First-principles data

When the etch step (*O)3Si(OH) + HF(g) + HF(g) → (*O)3SiF + HF(g) + H2O(g) (HF replacing OH, with a second HF as the proton's relay) on amorphous SiO2 with 1.4 free OH per nm² (at the Si that starts bonded to O at 1.62, O at 1.64, O at 1.64 and O at 1.66 Å, whose 1.62 Å bond breaks, 1.45 nm² cell) is calculated with r2SCAN+rVV10 (remark: this method missed its lab check on barriers; one patch of a glass that a learned potential made; one site of one small amorphous model; other bonds change too; the surface is metastable, as it has a lower form), the Ea (from the adsorbed state) is 0.96 eV.
We ran HISS on Ga-on-Hf substitutional defect near the amorphous HfO2/amorphous InGaZnO4 heterointerface (7-coordinated site (all O) in amorphous HfO2, 5.9 Å away from interface 2) (remark: one site in one model; involves a charge at which the stack's own anions bond to each other; the same calculation in HSE06 missed its lab check) and found that its (+1/-1) charge transition level above the VBM of amorphous InGaZnO4 is 2.05 eV.
When an O atom (neighbours Zn at 1.86 Å (which has 4 O), Ga at 1.89 Å (5 O), Ga at 1.92 Å (5 O)) in Ga-Zn-O in the amorphous phase (Ga:Zn at. ratio 2:1) (pristine structure from quench run 5) is calculated with r2SCAN ΔSCF (remark: not checked against measurements; a learned potential made the glass), the EB(O 1s) − ⟨EB(O 1s, defect-free film)⟩ is -0.29 eV.
When Ca on Ga's site next to Li on Ga's site in beta-Ga2O3 (C2/m) (charge -2, spin 1/2, on the Ga site with 4 O at a mean 1.84 Å and the Ga site with 6 O at a mean 2.00 Å, about C1 symmetry, nucleus: Ga with 4 O at 1.78 to 1.89 Å, 3.01 Å from the atom with the most spin) is calculated with HSE06 (remark: the sign means little, as η is near 1), the ⁶⁹Ga quadrupolar coupling constant CQ is 25.5 MHz and the EFG asymmetry (Vxx − Vyy)/Vzz is 0.93.
When Y on Ca's site next to interstitial F in CaF2 (Fm-3m) (in its lowest form at each charge) is calculated with r²SCAN (remark: not checked against measurements), the (+/0) level relative to the valence band maximum is 0.41 eV, the ∂(ε(+1/0) − E_VBM)/∂P is -15 meV/GPa and the pressure derivative of the (+1/0) level depth below the conduction-band minimum is 82 meV/GPa.
We ran transition-state theory on r2SCAN+rVV10 on the reaction O-H* + AlCl3 → O-AlCl2* + HCl (first ligand exchange) on hydroxylated m-ZrO2(-111) slab carrying 2.3 terminal OH, 2.3 bridging OH and 2.3 H2O per square nanometre (1.33 nm² supercell) (remark: this method missed its lab check on barriers; a higher saddle may lie on the way; other bonds change too; the products lie above the transition state) and found that its log10 of the rate constant (s⁻¹) for reaction from the adsorbed state at 100 °C is -0.8, its log10 of the rate constant (s⁻¹) for reaction from the adsorbed state at 200 °C is 2.0, its log10 of the rate constant (s⁻¹) for reaction from the adsorbed state at 300 °C is 3.9 and its log10 of the rate constant (s⁻¹) for reaction from the adsorbed state at 400 °C is 5.2.
When a Ga atom (neighbours O at 1.79, 1.79 and 1.83 Å; nearest metal Ga at 2.73 Å; 1.98 Å from the defect) at an O vacancy with one H 2.2 Å away (charge 0; as H on metal; the missing O was bonded to 2 Ga and 1 Zn; the metals nearest to the vacant site are Ga at 1.8 Å, Ga at 2.0 Å, Zn at 2.4 Å, Ga at 3.1 Å and Ga at 3.1 Å) in Ga-Zn-O in the amorphous phase (Ga:Zn at. ratio 5:1) is calculated with HSE06 on r2SCAN geometries (remark: a learned potential made the glass; this form is never the stable one in HSE06), the l = 0 component of the spin population in the atom's PAW augmentation sphere is 0.030 electrons, the p-orbital spin population in the atom's PAW sphere is 0.081 electrons and the d contribution to the atomic spin moment inside the PAW sphere is 0.021 electrons.
We ran rev-vdW-DF2 on a GaS multilayer of 4 layers with stacking sequence AbbA, CaaC, AbbA, BccB (stacking notation starts at the bottom, capitals mark anions) (remark: not checked against measurements; this method probably binds layers somewhat too strongly) and found that its interlayer binding energy per interface is 15.89 meV/Å².